Simulation summary

crystal & system & method & remark & barrier to permeation (highest point of the easiest path through the glass, relative to the free gas) [eV] & barrier to diffusion (highest point of the easiest path through the glass, relative to the lowest site) [eV] \\
\hline
amorphous-phase SiO$_{2}$ & one CO2 molecule, at one cell's bottleneck, in a ring of 9 Si and 9 O atoms, centred 2.2 Å from the nearest atom of the undisturbed glass, closest contact C to O 2.49 Å & rev-vdW-DF2 on r²SCAN+rVV10 geometries & not checked against measurements; a learned potential made the glass & 0.71 & 1.14 \\